Computed values

Ba3ScMnO6 (C2/c)
functional: PBE+U
lattice parameter along the a axis: 9.331 angstrom
length of lattice vector b: 10.32 angstrom
lattice parameter c: 7.284 angstrom
β angle of the conventional unit cell: 94.70 deg

ReSe₄Sn (No. 10), at 1 gigapascals
functional: PBEsol
net magnetization: 0.00 μ_B/atom

BiGaInP (#8)
functional: SevenNet-l3i5 (machine-learned potential)
lowest optical-branch frequency at the BZ center (negative for an imaginary mode): 27.88 cm-1

CaLuMn$_{2}$O$_{6}$ (#26)
functional: PBE+U
net magnetization: 0.70 μ_B/atom

AlGaSb$_{2}$ (#160)
functional: PBE+D3
computed E$_{g}$^dir: 0.251 eV

tetragonal WSi2 (I4/mmm), -2.4% biaxial strain in the (001) plane
functional: PBE
mean density of states in a window of roughly ±0.2 eV centred on E$_{F}$: 0.109 states/eV per atom
energy relative to the unstrained structure: 26.33 meV/atom
direction-averaged in-plane stress σ$_{ip}$ (positive for tension): -13.29 GPa

Al$_{4}$TiW (#22)
functional: EAM (force field)
remark: without LO-TO splitting
highest phonon wavenumber at q = 0 (without LO–TO splitting): 309 cm-1

Al$_{3}$InMg$_{3}$O$_{12}$Sc$_{2}$ (#8), +1% biaxial strain in the (001) plane
functional: r2SCAN
remark: doubtful
hole effective mass (harmonic mean over directions): 2.374 m0

AsSb (#221)
functional: PBEsol
remark: doubtful
mean density of states in a window of roughly ±0.2 eV centred on E$_{F}$: 0.658 states/eV per atom
mean Fermi velocity ⟨v$_{F}$⟩: 11.51 10⁵ m/s

MnNi$_{6}$Pt (#123)
functional: LDA
remark: doubtful: it includes the strain energy of another functional's geometry
formation energy per atom: -0.02 eV/atom

geikielite (MgTiO3) (R-3)
functional: PBE
density ρ: 3.788 g/cc
mean distance to the closest neighbouring atom: 1.915 angstrom
lattice parameter along the a axis: 5.100 angstrom
lattice parameter c: 14.03 angstrom
⟨d$_{NN}$⟩ (Mg site, 6-fold coordination): 2.123 angstrom
observed: density = 3.91 g/cm³ (single crystal, synthetic crystals, specific gravity), a = 5.054, c = 13.905 Å (geikielite, powder, 298 K, after cooling from 890 C, X-ray diffraction)

S$_{2}$Zr (#14)
functional: PBEsol
V/N: 19.9 Å3/atom